Computed values

At the r²SCAN+SOC level, a neutral Ba vacancy in BaPd2Ag4 (I4/mmm) (28-atom cell, from the pure elements) (remark: doubtful: it includes the strain energy of another functional's geometry) shows a ΔE_f of 2.40 eV.
According to r²SCAN+D3(BJ), a neutral missing S atom (v_S) (site 3 of 3) in HgZn3S3Te (No. 8) (relative to the pure elements, supercell of 32 atoms) has a ΔE_f of 3.74 eV.
According to PBEsol, a neutral missing As atom (v_As) (site 1 of 5) in Ga4B2As5Sb (No. 156) (relative to the pure elements, supercell of 36 atoms) has a ΔE_f of 3.54 eV.
According to r²SCAN, a neutral missing Fe atom (v_Fe) in strontium hafnium iron oxide (Sr3HfFe2O9) (No. 164) (relative to the pure elements, supercell of 45 atoms) has a ΔE_f of 7.30 eV.
According to WC, a neutral W vacancy (6-fold site) in Ta2WAlC2 (P3m1) (48-atom cell, from the pure elements) (remark: doubtful: it includes the strain energy of another functional's geometry) has a ΔE_f of 0.42 eV.
According to PBEsol, a neutral W vacancy in Zr3WC4 (R-3m) (32-atom cell, from the pure elements) has a ΔE_f of 4.91 eV.
At the AM05 level, a neutral missing Mo atom (Va_Mo) (site 6 of 6) in Hf-V-Mo compound HfVMo14 (No. 65) (relative to the pure elements, supercell of 32 atoms) (remark: doubtful: it includes the strain energy of another functional's geometry) shows a ΔE_f of 3.59 eV.
According to HSE06, a neutral missing Se atom (v_Se) (site 2 of 2) in a sheet of Zr3Se4Te2 (relative to the pure elements, supercell of 27 atoms) (remark: doubtful: it includes the strain energy of another functional's geometry) has a ΔE_f of 3.24 eV.